Simulation summary

At the WC level, orthorhombic Pb4Te2SSe (Pmmm, orthorhombic) (remark: doubtful: it includes the strain energy of another functional's geometry) shows an energy of mixing from Pb4S3Se and Pb4Te3Se in the Pmmm structure of 48.37 meV/atom.